DFT results

Ga<sub>2</sub>Mo<sub>3</sub>VC<sub>2</sub> (P3m1, #156), neutral carbon-on-gallium antisite (next to 6 Ga and 6 Mo), 32-atom cell | HSEsol | electronic DOS in a window of about ±0.4 eV centered on the Fermi energy: 0.414 states/eV per atom